{"formula": "RuPtNi3Al5", "sg": "P4mm", "case": "(110) surface, 4.2 Å film", "xc": "vdW-DF2", "remark": "doubtful: it includes the strain energy of another functional's geometry", "surface formation energy [J/m²]": 1.13}
{"formula": "LaScPt2Zn (100) surface", "sg": "I-4m2", "case": "8.1 Å thick film", "xc": "HSEsol", "remark": "doubtful: it includes the strain energy of another functional's geometry", "surface formation energy [J/m²]": 1.32}
{"formula": "AuCuSnBi", "sg": "P3m1", "case": "(11-20) surface, 8.7 Å film", "xc": "PBEsol", "surface formation energy [J/m²]": 0.72}
{"formula": "IrSbTe (001) surface", "sg": "P213", "case": "12.8 Å thick film", "xc": "N12-SX", "remark": "doubtful: it includes the strain energy of another functional's geometry", "surface formation energy [J/m²]": 1.23}
{"formula": "K2PdS2 (010) surface", "sg": "Cmc21", "case": "11.5 Å thick film", "xc": "r2SCAN+SOC", "remark": "doubtful: it includes the strain energy of another functional's geometry", "surface formation energy [J/m²]": 0.58}
{"formula": "In8Sn3 (100) surface", "sg": "C2/m", "case": "15.3 Å thick film", "xc": "MACE-MPA-0 (machine-learned potential)", "surface formation energy [J/m²]": 0.33}
{"formula": "YS2 (010) surface", "sg": "C2/m", "case": "4.3 Å thick film", "xc": "r²SCAN", "surface formation energy [J/m²]": 0.66}
{"formula": "Sr2Si (110) surface", "sg": "Pnma", "case": "8.6 Å thick film", "xc": "PET-OMAD-S (machine-learned potential)", "surface formation energy [J/m²]": 0.55}
{"formula": "Ba3Pt7Ga2 (100) surface", "sg": "C2/m", "case": "13.8 Å thick film", "xc": "r²SCAN", "surface formation energy [J/m²]": 1.03}
{"formula": "GdCrO4 (110) surface", "sg": "I41/amd", "case": "7.6 Å thick film", "xc": "r²SCAN", "remark": "doubtful: it includes the strain energy of another functional's geometry", "surface formation energy [J/m²]": 0.74}
{"formula": "K2Na2ThO4 (001) surface", "sg": "C2/m", "case": "14.2 Å thick film", "xc": "HSE06", "surface formation energy [J/m²]": 0.30}
{"formula": "Hf2Zn3 (001) surface", "sg": "Cmcm", "case": "6.3 Å thick film", "xc": "r²SCAN", "surface formation energy [J/m²]": 1.84}
{"formula": "Au4Ag5In (100) surface", "sg": "C2/m", "case": "21.7 Å thick film", "xc": "r²SCAN", "surface formation energy [J/m²]": 1.06}
{"formula": "AgAl3 (010) surface", "sg": "Pmmn", "case": "6.0 Å thick film", "xc": "EAM (force field)", "surface formation energy [J/m²]": 0.95}
{"formula": "ZrWMoN2 (010) surface", "sg": "Cc", "case": "7.8 Å thick film", "xc": "r²SCAN", "surface formation energy [J/m²]": 2.48}
{"formula": "BaPdS2", "sg": "Cmcm", "case": "(110) surface, 11.3 Å film", "xc": "PBEsol", "surface formation energy [J/m²]": 0.38}